With HSE06 on r2SCAN+rVV10 geometries, we obtain for a free-standing (112) film of 3 cation layers cut from tetragonal (P42/nmc) ZrO2 (indexed on a 3.6 × 3.6 × 5.2 Å cell, bare, held to its symmetry) (remark: not checked against measurements; keeps its phase only while its symmetry is held) a surface energy (mean of both faces) of 1.69 J/m^2, a relative energy with the bulk monoclinic (P21/c) phase set to zero of 1398.5 meV per cation and an absolute vacuum-level difference between the two surfaces of 0.00 eV. With LDA on r2SCAN+rVV10 geometries, we obtain for a freestanding Hf0.5Zr0.5O2 membrane with (011) faces and 7 cation layers, derived from the monoclinic P21/c polymorph (plane-by-plane Hf/Zr ordering, uncovered surfaces) (remark: not checked against measurements) a surface energy (mean of both faces) of 1.94 J/m^2, a relative energy with the bulk monoclinic (P21/c) phase set to zero of 649.1 meV per cation and an absolute vacuum-level difference between the two surfaces of 0.38 eV. With r2SCAN on r2SCAN+rVV10 geometries, we obtain for a freestanding HfO2 membrane with (011) faces and 7 cation layers, derived from the monoclinic P21/c polymorph (clean surface) (remark: not checked against measurements) a surface energy (mean of both faces) of 1.91 J/m^2, a relative energy with the bulk monoclinic (P21/c) phase set to zero of 634.1 meV per cation and an absolute vacuum-level difference between the two surfaces of 0.49 eV.